r²SCAN+U gives Ga2VMoO6 (C2/c) a bulk modulus of 152 GPa. DFT (r2SCAN) predicts that V2FeRuSb2 (Pm) has a bulk modulus of 117 GPa.